Crystal	Space group	System	Method	Remark	Strain perpendicular to the (0001) plane [%]
InGa$_4$P$_2$Sb$_3$	R3m	-0.75% biaxial strain in the (0001) plane	DFT-PBEsol	-	0.371
InAlO$_3$	R3c	-2% biaxial strain in the (0001) plane	DFT-PBEsol	-	1.533
ordered Mg$_{0.25}$Zn$_{0.75}$O	P3m1	+1.5% biaxial strain in the (0001) plane	DFT-PBE	-	-1.486
MnZrO$_3$	R3c	-2% biaxial strain in the (0001) plane	DFT-PBE	-	2.087
NiO2	R-3m	+2.4% biaxial strain in the (0001) plane	PBE+D3(BJ)	-	-1.412
CuInI$_4$	R-3m	-1.5% biaxial strain in the (0001) plane	PBE+D3(BJ)	-	1.329
WC-type niobium nitride	-	-1.6% biaxial strain in the (0001) plane	DFT-PBE	-	0.584
ordered Sn$_{0.5}$Ge$_{0.25}$Si$_{0.25}$	P3m1	+0.75% biaxial strain in the (0001) plane	DFT-PBE	-	-0.273
grattarolaite (Fe$_3$PO$_7$)	R3m	-2.4% biaxial strain in the (0001) plane	DFT-PBE	not the ground state	2.348
Ga$_3$B$_3$N$_5$As	P3m1	-0.8% biaxial strain in the (0001) plane	PBE+D3(BJ)	-	0.057
Fe4GeSi3	R3	-2% biaxial strain in the (0001) plane	DFT-PBEsol	-	1.340
Ba$_6$GeN$_2$Te	P-6m2	-1% biaxial strain in the (0001) plane	DFT-PBE	-	0.157